- ordered Ba0.5Ca0.5O in P63/mmc: DFT-LDA orientationally averaged effective hole mass (harmonic average) 0.776 m_e, arithmetic mean of the Voigt and Reuss shear moduli 58.45 GPa, modulus of elasticity (Hill average) 148.6 GPa, C11 179.0 GPa, C12 76.38 GPa
- Li2YSbTe2Se2 in P2/m: DFT-LDA orientationally averaged effective hole mass (harmonic average) 0.220 m_e
- AuAsS2 in P-1: GGA-PBEsol orientationally averaged effective hole mass (harmonic average) 0.412 m_e, arithmetic mean of the Voigt and Reuss shear moduli 10.63 GPa, modulus of elasticity (Hill average) 27.80 GPa, maximum zone-centre vibrational frequency of the computational cell 410.1 1/cm, Poisson's ratio (Hill) 0.308, longitudinal wave velocity of the polycrystalline aggregate 2.528 km s⁻¹
- InAlS3 in R3c: GGA-PBEsol orientationally averaged effective hole mass (harmonic average) 0.654 m_e, arithmetic mean of the Voigt and Reuss shear moduli 39.39 GPa, modulus of elasticity (Hill average) 102.9 GPa, C11 154.0 GPa, C12 72.58 GPa
- Ca4PTe2Cl in I4/mmm: GLLB-SC orientationally averaged effective hole mass (harmonic average) 0.982 m_e
- Mg2Zn3CdSe4Te2 in Cm: HISS orientationally averaged effective hole mass (harmonic average) 0.426 m_e, alloy formation enthalpy from the P3m1 parent compounds MgZn2Se2Te and MgCd2Se2Te 2.544 meV per atom
- Na3SbS4 in P-43m: LDA+SOC (remark: doubtful) orientationally averaged effective hole mass (harmonic average) 2.566 m_e
- Ba3CaSbTe2Cl in Immm: AM05 orientationally averaged effective hole mass (harmonic average) 0.356 m_e